At the RPBE level, Cl in an interstitial position in Mo1 Si2 (space group I4/mmm, #139) (remark: not checked against measurements; may not be converged with the cell's size) shows a defect formation energy relative to the lowest-energy Cl site at the Mo-rich limit where a native defect becomes spontaneous of 5.72 eV, a defect formation energy relative to the lowest-energy Cl site at the Si-rich limit where a native defect becomes spontaneous of 5.23 eV and a formation energy relative to the most stable Cl site, at the midpoint of the chemical potential range of 4.38 eV.